The reaction NMe2* → MeN=CH2* + H* (ligand's decomposition on a metal; following HNMe2 → NMe2* + H) on clean Ru(0001) (in-plane supercell area 1.01 nm²) was studied in rev-vdW-DF2//r2SCAN+rVV10 (remark: not checked against measurements), where its reaction energy, E(products) − E(reactants) equals -0.32 eV.

the dissociation of adsorbed CH into C and H adatoms on Mo(110) with 10.7 preadsorbed O atoms per nm² (slab cell with a surface area of 1.12 nm²) was studied in optB88-vdW//rev-vdW-DF2 (remark: not checked against measurements; the layer rearranges into a lower form than its reference; the layer has a lower arrangement that the search missed), where its ΔEr (each adsorbed species calculated separately) equals 0.01 eV.

The reaction O-H* + HfCp2Cl2 → O-Hf(C5H5)2Cl* + HCl (HfCp2Cl2 = dichlorobis(cyclopentadienyl)hafnium) at a full inhibitor layer of acetic acid (bound by AcOH + OH* → C2H3O2* + H2O; 3.4 per nm²), less one molecule per cell, on non-crystalline SiO₂ with 4.1 surface OH groups per square nanometer (in-plane cell area 1.45 nm²) was studied in HSE06-D3(BJ)//r2SCAN+rVV10 (remark: not checked against measurements; one patch of a glass that a learned potential made; the slab has a lower form), where its reaction energy with the products still adsorbed, referenced to the separated reactants equals 0.03 eV.

Within optB88-vdW//r2SCAN+rVV10, the reaction [S]* + AlMe2(OiPr) → Me* + [S]AlMe(OiPr)* (AlMe2(OiPr) = isopropoxodimethylaluminium) at a full inhibitor layer of butanethiol (bound by BuSH → C4H9* + S* + ½ H2; 2.7 per nm²) on clean W(110) (in-plane cell area 1.48 nm²) (remark: not checked against measurements; the separated products may be too high) is found to have a reaction energy including product desorption, relative to the separated reactants of 3.86 eV.

Within rev-vdW-DF2, the reaction 2 NH2* → NH3* + NH* on N-terminated ε-TaN(10-11) (remark: not checked against measurements) is found to have a ΔEr (each adsorbed species calculated separately) of 0.59 eV.